{"formula": "SiGe4C", "sg": "Cm", "xc": "r2SCAN", "mean nearest-neighbor distance dNN(Si) [Å]": 2.359, "mean nearest-neighbor distance dNN(Ge) [Å]": 2.135}